Calculated properties

| crystal | system | functional | remark | weakest principal silicon-29 hyperfine coupling [MHz] | ²⁹Si principal hyperfine coupling constant (intermediate in magnitude) [MHz] | largest-magnitude principal component of A(²⁹Si) [MHz] |
|---|---|---|---|---|---|---|
| diamond cubic silicon | Co on a lattice site ($\mathrm{Co_{Si}}$), charge 0, spin 1/2, about C3v symmetry, nucleus: Si with 1 Co at 2.31 Å and 3 Si at 2.35 Å, 2.31 Å from the atom with the most spin | hybrid DFT (HSE06) | not fully relaxed; may be spin-contaminated; the isotropic part lacks core polarization | -38.9 | -38.9 | -65.3 |